crystal & space group & system & method & remark & result \\
\hline
amorphous SrTiO3 & - & reaction Ti-O + NH3 → Ti-NH2 + H-O of one molecule with one Ti-O bond, mean over 3 typical bonds & r2SCAN+rVV10 & barely checked against measurements; a learned potential made the glass; probably about 0.2 eV too low, to judge by coupled cluster on molecules; the search is unsure in glasses with a metal; at some sites the attacked bond doesn't fully break & relative TS energy ΔE_TS (w.r.t. the gas-phase reactant and guest-free glass) 1.85 eV \\
F-43m BAs with [S_As] = 1.1×10²¹ cm⁻³ (3.12% of As sites) & - & periodic dopants in charge state q = 0, undoped lattice parameters from r2SCAN, w/o SOC & TASK on r2SCAN geometries & not checked against measurements & penetration of the Fermi level into the conduction band 0.293 eV \\
restructured bare (001) surface of monoclinic ZrO2 following exchange of 0.9 oxygen atoms per nm² for 2 F apiece & - & reaction O(surface) + F2(g) → 2 F(surface) + 1/2 O2(g), surface area of 1.07 nm² per cell & RPBE//r2SCAN+rVV10 & not checked against measurements; a rebuilt layer, which a real surface needn't reach & ΔE_r averaged over coverage from 0 to this value -5.49 eV \\
hafnium zirconate (HfZrO4) & Pc & Y–Y defect pair (Y_Hf–Y_Zr), polar orthorhombic phase, Hf and Zr in alternate (001) planes, charge -1, spin 1/2, about C1 symmetry, nucleus: O with 2 Hf at 2.12 to 2.16 Å, 1 O at 2.36 Å and 1 Y at 2.38 Å, with the most spin & DD-PBE0 on HSE06 geometries & this charge is never the stable one & a_iso(¹⁷O) -45.4 MHz; anisotropic part b of the ¹⁷O hyperfine interaction (A∥ = a_iso + 2b) -99.4 MHz; quadrupolar coupling constant χ of oxygen-17 -10.8 MHz; N↑ − N↓ in the atom's Voronoi cell 0.638 electrons \\
reaction Si2H6* → 2 SiH3* on Ni/Si-terminated NiSi(111) precovered with 1.9 acac per nm² & - & 1.54 nm² cell, acac: acetylacetonate & r2SCAN+rVV10//rev-vdW-DF2 & the same calculation in rev-vdW-DF2 missed its lab check on clean surfaces' barriers; the path may rise further; only an estimate, as no saddle converged & activation energy (E_a) relative to the adsorbed reactant state 0.39 eV; reverse activation energy relative to the separately adsorbed products 1.78 eV; apparent activation energy relative to the gas-phase reactant -0.06 eV \\
aqueous conversion of [Fe(C7H5O2)(H2O)5]²⁺ (octahedral, sextet, ligand bound by 1 carboxyl O) to [Fe(C7H6O2)(OH)(H2O)4]²⁺ (octahedral, sextet, ligand bound by 1 carboxyl O, protonated at carboxyl O) & - & balanced by liquid water; ligand, in any protonation state: benzoate & PBE0-D3(BJ)/SMD//B3LYP-D4 with no outer waters & not checked against measurements & standard free energy change ΔG° at 25 °C 2.1 kJ mol⁻¹ \\
O vacancy with 2 H atoms added near the interface between orthorhombic Hf0.5Zr0.5O2(100) and amorphous SiO2 & - & at a depth of 0.6 Å in amorphous SiO2 from interface 1 & HSE06 & one site in one model; this method missed its lab check & A_iso(91Zr) of the atom with the highest spin population, q = +1 -120.9 MHz \\
InGaZnO4 (amorphous, low density, 5.24 g/cm³) & - & Zn atom (bonded to 4 O; 2.38 Å from the defect) at interstitial H (charge +1; as a hydroxyl; nearest metals Zn at 2.4 Å, Zn at 2.4 Å, Zn at 2.7 Å, In at 2.8 Å and Ga at 2.9 Å) & HSE06 on r2SCAN geometries & such values missed their lab check; a learned potential made the glass; includes a lasting rearrangement of the glass & zinc-67 quadrupolar coupling C_Q 19.7 MHz \\
reaction Ti(CH3)2Cp2* → Ti(CH3)2(Cp)* + (Cp)* on Si/Ti-terminated C54-TiSi2(131) (axes a < b < c) & - & - & r2SCAN+rVV10//rev-vdW-DF2 & this method puts whole depositions too far uphill & reaction energy with each species adsorbed separately -2.21 eV \\
Ga on Si's site near the interface of SiO2 on the polar faces of Al0.25Ga0.75N & - & 1.2 Å into the amorphous SiO2 from interface 2, the N face, (000-1), of Al0.25Ga0.75N against SiO2, at a site bonded to 1 N + 3 O & r2SCAN & one site in one model; shallow levels aren't counted; includes a wider rearrangement of the stack & stable defect charge at E_F − E_V = 0, with E_V that of Al0.25Ga0.75N 1 e; thermodynamically stable charge state at E_F = E_CBM in Al0.25Ga0.75N -1 e \\
clean Au(111) & - & Mo atom (in Cl4Mo; bonded to 4 Cl, and to 2 Au of the surface) of the adsorbed product of the step MoCl5 → MoCl4* + Cl*, surface coverage 0.86 nm⁻² & r2SCAN ΔSCF on r2SCAN+rVV10 geometries & not checked against measurements; the real surface's full reconstruction is left out; the product may have lower forms; about the mean of a spin-split line; less sure for a transition metal in a compound & vacuum-referenced Mo 3d5/2 binding-energy shift from Mo bonded to 6 C in gas-phase molybdenum hexacarbonyl (using the adsorbate-free surface's work function) -1.22 eV; initial-state part of the Mo 3d5/2 shift (relative to Mo bonded to 6 C in gaseous hexacarbonylmolybdenum, after adding the adsorbate-free surface's work function) 1.64 eV; final-state (screening) part of the Mo 3d5/2 shift (relative to Mo bonded to 6 C in gaseous hexacarbonylmolybdenum, after adding the adsorbate-free surface's work function) -2.86 eV \\
monoclinic hafnium(IV) oxide & - & Mg–Li defect pair (Mg_Hf–Li_i), charge 0, spin 1/2, about C1 symmetry, nucleus: Hf with 7 O at 2.03 to 2.23 Å, 2.18 Å from the atom with the most spin & HSE06 & this charge is never the stable one; the isotropic part lacks core polarization & ¹⁷⁷Hf isotropic hyperfine parameter a_iso -17.2 MHz; ¹⁷⁷Hf dipolar HFC A_dip (A∥ = A_iso + 2A_dip) -0.75 MHz \\